DFT results

PBE0@PBE predicts that the (11-20) MgBeSe2 surface (P3m1) (t_film = 5.8 Å) has an ionization potential (IP) of 6.87 eV.
HSE06 predicts that the (101) surface of cesium hydrogen sulfide (CsHS) (I4/m) (t_film = 12.0 Å) has an ionization potential (IP) of 5.08 eV.